Simulation summary

a shorted capacitor of polar (Pca21) Hf0.5Zr0.5O2 (001) between Mo(110) electrodes, 8 cation planes thick, ordered alloy, bcc Mo strained to fit the film, abrupt single-domain model, polarization counted from cubic fluorite, with Ru in place of the metal of the electrode's first plane at its top interface, polarized toward the top interface by TASK on r²SCAN+rVV10 geometries (remark: not checked against measurements; an electrode reconstructed) => shift of the electron Schottky barrier at the upper interface relative to the unmodified interface 1.19 eV